substitutional Co on Si sites at the (131) twin boundary of C54-TiSi2, substituting on the most compressed Si site, one solute atom per 0.73 nm², with a the shortest axis and c the longest / r2SCAN meta-GGA (remark: not checked against measurements) / segregation energy from a substitutional site in bulk TiSi2 (negative if bound) -0.74 eV
P-for-Si substitutional defect at the coincidence heterointerface between C54 TiSi2(001) and N-terminated TiN(111), substituting for Si 2.8 Å from the interface plane, one solute atom per 1.38 nm², matched at 7:19 surface cells, rotated by 4.2°, TiN strained by -3.1% and -3.6%, with a the shortest axis and c the longest / r2SCAN meta-GGA (remark: not checked against measurements; an idealized interface, with no sites tried inside the TiN; may depend strongly on the coverage) / segregation energy from a substitutional site in bulk TiSi2 (negative if bound) -0.20 eV
W substituting for Si at the coincidence interface of C54 TiSi2(001) with bcc Ta(110), substituting for Si 1.3 Å from the interface plane, one solute atom per 1.18 nm², matched at 6:15 surface cells, rotated by 10.7°, Ta strained by 1.6% and 0.2%, with a the shortest axis and c the longest / r2SCAN meta-GGA (remark: not checked against measurements; an idealized interface, with no sites tried inside the Ta) / segregation energy from a substitutional site in bulk TiSi2 (negative if bound) -1.23 eV
Mo replacing Si at the Si-terminated 3C-SiC(111)/C54 TiSi2(001) coincidence interface, substituting for Si 1.3 Å from the interface plane, one solute atom per 0.59 nm², matched at 3:7 surface cells, rotated by 10.7°, SiC strained by 1.6% and 1%, with a the shortest axis and c the longest / r2SCAN meta-GGA (remark: not checked against measurements; an idealized interface, with no sites tried inside the SiC) / segregation energy from a substitutional site in bulk TiSi2 (negative if bound) -2.05 eV